At the TASK level, an O vacancy with added N near the interface of amorphous SiO2 on amorphous InGaZnO4 (model 2) (2.3 Å into the amorphous InGaZnO4 from interface 1) (remark: one site in one model; a metastable level in HSE06; the glass itself may hold the carrier; a nearby site is lower; a lower state of another sort isn't counted; includes a wider rearrangement of the stack; an unsure charge correction; the same calculation in HSE06 missed its lab check) shows a transition level above valence band of amorphous InGaZnO4 (+4/+3) of 1.53 eV.